Computed values

## hexagonal CaPdP in P63/mmc, ε_biax = -2% in the (10-10) plane
PET-OMat-S (machine-learned potential) results
energy relative to the unstrained cell: 4.410 meV/atom
mean in-plane stress, positive in tension: -1.770 GPa

## cubic antiperovskite Ba3SnO, +3.6% biaxial (110) strain at constant perpendicular cell length
DFT-r2SCAN results
energy relative to the unstrained cell: 23.37 meV/atom
mean in-plane stress, positive in tension: 2.983 GPa

## gamma-trititanium pentaoxide, +4.5% shear, axes [010] and [100]
GFN1-xTB (tight binding) results
energy relative to the unstrained cell: 3.589 meV/atom
shear stress: 2.744 GPa

## tetragonal V6MoFe in P4/mmm, ε_biax = +1.6% in the (001) plane
DFT-r2SCAN results
remark: doubtful
energy relative to the unstrained cell: 7.597 meV/atom

## LaY3Ge2Mo2O16 in C2, +1.5% biaxial strain in the (010) plane
DFT-PBEsol results
energy relative to the unstrained cell: 4.845 meV/atom
mean in-plane stress, positive in tension: 4.206 GPa

## Ti3Si5C8 in P3m1, +2% biaxial strain in the (11-20) plane, other dimensions held
DFT-PBEsol results
energy relative to the unstrained cell: 12.18 meV/atom
mean in-plane stress, positive in tension: 8.847 GPa

## trigonal Pd2In3 in P-3m1, -3% biaxial (10-10) strain at constant perpendicular cell length
PET-OMAD-S (machine-learned potential) results
energy relative to the unstrained cell: 28.92 meV/atom
mean in-plane stress, positive in tension: -8.555 GPa

## trigonal Fe2Co3Ga in P-3m1, ε_biax = +3% in the (0001) plane
MACE-MPA-0 (machine-learned potential) results
energy relative to the unstrained cell: 28.07 meV/atom
mean in-plane stress, positive in tension: 12.07 GPa